Formula & Symmetry & System & Theory & Remark & Result \\
\hline
polar orthorhombic HfO2 & Pca2_1 & Al-Ta pair (Al_{Hf}–Ta_{Hf}), charge +1, spin 1/2, about C1 symmetry, nucleus: O with 1 Al at 1.95 Å and 2 Hf at 2.33 to 2.46 Å, with the most spin & DD-PBE0 on HSE06 geometries & the electron may be partly the host's own & ¹⁷O isotropic hyperfine coupling constant -45.1 MHz; uniaxial hyperfine constant b of the oxygen-17 nucleus (A∥ = a + 2b) -116 MHz; CQ(¹⁷O) -12.4 MHz; N↑ − N↓ in the atom's Voronoi cell 0.765 electrons \\
hexagonal La2O3 & P-3m1 & Si on La's site next to interstitial O, charge 0, spin 1/2, about C1 symmetry, nucleus: O with 1 Si at 1.66 Å and 3 La at 2.63 to 2.79 Å, 4.63 Å from the atom with the most spin & HSE & this charge is never the stable one & ¹⁷O isotropic hyperfine coupling constant -2.76 MHz; uniaxial hyperfine constant b of the oxygen-17 nucleus (A∥ = a + 2b) -3.16 MHz; CQ(¹⁷O) -3.28 MHz; EFG asymmetry (Vxx − Vyy)/Vzz 0.29; N↑ − N↓ in the atom's Voronoi cell 0.017 electrons; p-orbital spin population in the atom's PAW sphere 0.015 electrons \\
wurtzite ZnO & P63mc & Ag on Zn's site next to Li on Zn's site, charge -1, spin 1/2, about Cs symmetry, nucleus: O with 3 Zn at 1.93 to 1.97 Å and 1 Ag at 2.09 Å, 2.09 Å from the atom with the most spin & DD-PBE0 on HSE06 geometries & - & ¹⁷O isotropic hyperfine coupling constant -14.0 MHz; uniaxial hyperfine constant b of the oxygen-17 nucleus (A∥ = a + 2b) -17.0 MHz; CQ(¹⁷O) -0.90 MHz; N↑ − N↓ in the atom's Voronoi cell 0.097 electrons \\
sapphire (Al2O3) & - & Ni replacing Al, charge -2, spin 1/2, about C1 symmetry, nucleus: O with 3 Al at 1.78 to 1.87 Å, 2.37 Å from the atom with the most spin & HSE & - & ¹⁷O isotropic hyperfine coupling constant -3.90 MHz; uniaxial hyperfine constant b of the oxygen-17 nucleus (A∥ = a + 2b) -1.71 MHz; CQ(¹⁷O) 3.08 MHz; EFG asymmetry (Vxx − Vyy)/Vzz 0.53; N↑ − N↓ in the atom's Voronoi cell 0.004 electrons; p-orbital spin population in the atom's PAW sphere 0.004 electrons \\
beta-Ga2O3 & C2/m & In on Ga's site next to Mg on Ga's site, charge 0, spin 1/2, on the Ga site with 6 O at a mean 2.00 Å and the Ga site with 6 O at a mean 2.00 Å, about C1 symmetry, nucleus: O with 2 Ga at 1.91 to 2.09 Å and 1 Mg at 2.13 Å, with the most spin & DD-PBE0 on HSE06 geometries & - & ¹⁷O isotropic hyperfine coupling constant -53.7 MHz; uniaxial hyperfine constant b of the oxygen-17 nucleus (A∥ = a + 2b) -131 MHz; CQ(¹⁷O) -14.3 MHz; N↑ − N↓ in the atom's Voronoi cell 0.885 electrons \\
rutile GeO2 & - & N-N pair (N_{O}–N_{O}), charge 0, spin 1, about C2h symmetry, nucleus: O with 3 Ge at 1.86 to 1.91 Å, 2.89 Å from the atom with the most spin, mean of 4 alike & HSE & - & ¹⁷O isotropic hyperfine coupling constant 1.39 MHz; uniaxial hyperfine constant b of the oxygen-17 nucleus (A∥ = a + 2b) 0.15 MHz; CQ(¹⁷O) 7.85 MHz; EFG asymmetry (Vxx − Vyy)/Vzz 0.18; N↑ − N↓ in the atom's Voronoi cell -0.004 electrons; p-orbital spin population in the atom's PAW sphere -0.003 electrons \\
HfZrO4 & Pc & Cr on Hf's site, polar orthorhombic phase, Hf and Zr in alternate (001) planes, charge -1, spin 3/2, about C1 symmetry, nucleus: O with 1 Cr at 2.05 Å, 1 Zr at 2.12 Å and 1 Hf at 2.13 Å, 2.05 Å from the atom with the most spin & PBEsol on HSE06 geometries & - & ¹⁷O isotropic hyperfine coupling constant 3.13 MHz; uniaxial hyperfine constant b of the oxygen-17 nucleus (A∥ = a + 2b) 1.48 MHz; N↑ − N↓ in the atom's Voronoi cell 0.023 electrons \\
m-ZrO2 & - & Cl-La pair (Cl_{O}–La_{Zr}), charge -1, spin 1/2, on the O site with 3 Zr at a mean 2.09 Å, about C1 symmetry, nucleus: O with 4 Zr at 2.13 to 2.23 Å, 2.13 Å from the atom with the most spin & DD-PBE0 on HSE06 geometries & - & ¹⁷O isotropic hyperfine coupling constant 0.24 MHz; uniaxial hyperfine constant b of the oxygen-17 nucleus (A∥ = a + 2b) -3.10 MHz; CQ(¹⁷O) -1.05 MHz; N↑ − N↓ in the atom's Voronoi cell 0.041 electrons \\
InGaZnO4 & P2/m & W on In's site, Ga and Zn ordered in rows, charge +2, spin 1/2, on the In site with 6 O at a mean 2.19 Å, about Ci symmetry, nucleus: O with 1 Ga at 2.03 Å, 1 W at 2.04 Å and 2 In at 2.29 to 2.30 Å, 2.04 Å from the atom with the most spin, mean of 2 alike & DD-PBE0 on HSE06 geometries & sensitive to the k-mesh & ¹⁷O isotropic hyperfine coupling constant -1.54 MHz; uniaxial hyperfine constant b of the oxygen-17 nucleus (A∥ = a + 2b) -4.02 MHz; CQ(¹⁷O) 1.43 MHz; N↑ − N↓ in the atom's Voronoi cell 0.037 electrons \\
rutile TiO2 & P42/mnm & Ir on Ti's site, charge 0, spin 1/2, about C2h symmetry, nucleus: O with 3 Ti at 1.94 to 1.98 Å, 4.57 Å from the atom with the most spin, mean of 4 alike & PBEsol on HSE06 geometries & - & ¹⁷O isotropic hyperfine coupling constant -0.18 MHz; uniaxial hyperfine constant b of the oxygen-17 nucleus (A∥ = a + 2b) -0.81 MHz; CQ(¹⁷O) 0.96 MHz; N↑ − N↓ in the atom's Voronoi cell 0.005 electrons \\
α-quartz SiO2 & P3_221 & B-S pair (B_{Si}–S_{O}), charge 0, spin 1/2, about C1 symmetry, nucleus: O with 2 Si at 1.61 to 1.62 Å, 2.96 Å from the atom with the most spin & HSE & - & ¹⁷O isotropic hyperfine coupling constant -1.74 MHz; uniaxial hyperfine constant b of the oxygen-17 nucleus (A∥ = a + 2b) -3.48 MHz; CQ(¹⁷O) -5.17 MHz; EFG asymmetry (Vxx − Vyy)/Vzz 0.20; N↑ − N↓ in the atom's Voronoi cell 0.019 electrons; p-orbital spin population in the atom's PAW sphere 0.015 electrons \\
bixbyite In2O3 & - & Ag replacing In, charge +1, spin 1/2, on the In site with 6 O at a mean 2.18 Å, about Ci symmetry, nucleus: O with 3 In at 2.14 to 2.20 Å and 1 Ag at 2.24 Å, 2.24 Å from the atom with the most spin, mean of 2 alike & r2SCAN on HSE06 geometries & in a test radical the isotropic part was over 25% off the all-electron value & ¹⁷O isotropic hyperfine coupling constant -64.3 MHz; uniaxial hyperfine constant b of the oxygen-17 nucleus (A∥ = a + 2b) -39.1 MHz \\
MgO & Fm-3m & B on Mg's site next to F on O's site, charge -1, spin 1/2, about Cs symmetry, nucleus: O with 5 Mg at 1.98 to 2.06 Å, 3.24 Å from the atom with the most spin & r2SCAN on HSE06 geometries & in a test radical the isotropic part was over 25% off the all-electron value & ¹⁷O isotropic hyperfine coupling constant -9.31 MHz; uniaxial hyperfine constant b of the oxygen-17 nucleus (A∥ = a + 2b) -1.46 MHz \\
cubic Y2O3 & Ia-3 & interstitial H next to interstitial H, charge -1, spin 1/2, about C3 symmetry, nucleus: O with 4 Y at 2.25 to 2.31 Å and 1 H at 2.53 Å, 2.53 Å from the atom with the most spin, mean of 3 alike & HSE & this charge is never the stable one & ¹⁷O isotropic hyperfine coupling constant -12.2 MHz; uniaxial hyperfine constant b of the oxygen-17 nucleus (A∥ = a + 2b) -7.64 MHz; CQ(¹⁷O) -0.92 MHz; EFG asymmetry (Vxx − Vyy)/Vzz 0.49; N↑ − N↓ in the atom's Voronoi cell 0.042 electrons; s-orbital spin population in the atom's PAW sphere 0.002 electrons \\
HfSiO4 & I41/amd & P on Si's site next to Ti on Hf's site, charge -2, spin 1/2, about C1 symmetry, nucleus: O with 1 P at 1.56 Å and 1 Hf at 2.07 Å, 2.75 Å from the atom with the most spin & r2SCAN on HSE06 geometries & in a test radical the isotropic part was over 25% off the all-electron value & ¹⁷O isotropic hyperfine coupling constant -13.4 MHz; uniaxial hyperfine constant b of the oxygen-17 nucleus (A∥ = a + 2b) -2.50 MHz \\